When C6H4N2Se (space group No. 14) (at a pressure of 6 GPa) is calculated with GW (G₀W₀@r2SCAN), the theoretical band gap is 4.74 eV.
We ran BEEF-vdW on Se3Ti (space group No. 63) (at a pressure of 1 GPa) and found that its theoretical band gap is 0.00 eV.
We ran DFT-PBEsol on GdNi2P2 (space group I4/mmm) (+0.8% uniaxial strain along [100]) and found that its volume is 13.9 Å³/atom.
When AlHf5In4 (space group No. 123) is calculated with DFT-PBEsol, the energy of formation is -0.27 eV/atom.